DFT results

DFT-HSE06 predicts that Cu12CdZn5Ge5PoSe24 in C2 has a calculated energy gap of 0.91 eV.
r2SCAN+rVV10 gives Si2O3Cl2 in I2_13 a calculated energy gap of 6.37 eV.
an optimally tuned hybrid with spin-orbit coupling gives Zn9B2N8 in P2_13 a calculated energy gap of 1.75 eV.
r2SCANh gives Ag8ReP7N16 in P-4 a calculated energy gap of 1.37 eV.